Computed values

[hybrid DFT (HSE06)] N₅Ta₃V₂ (space group P6̄m2, #187), neutral v_Ta defect (site 1 of 2), 40-atom supercell: electronic density of states near the Fermi level (within about 0.4 eV) = 0.120 states/eV per atom
[HSEsol] P₂TiW (space group P3̄m1, #164), (101̄0) face, 11.0 Å slab: calculated VBM–CBM gap = 0.00 eV